DFT results

crystal & space group & functional & net spin moment [μ_B/atom] \\
\hline
CaNpF6 & Fm-3m, cubic & r2SCAN & 0.38 \\
VNiRuPt & Pmmm & r2SCAN & 0.16 \\
MnTaVO6 & P-31c, trigonal & r2SCAN+U & 0.00 \\
Ba4Sn3VO12 & I4/mmm, tetragonal & r2SCAN+U & 0.05 \\
FeIrZn & Imm2, orthorhombic & r2SCAN & 1.24 \\
Ca2MnGaSe5 & Cmc21, orthorhombic & r2SCAN & 0.44 \\
CaNi2(P2O7)2 & P1 & r2SCAN+U & 0.00 \\
SrPdBr5 & C2/c, monoclinic & r2SCAN+rVV10 & 0.00 \\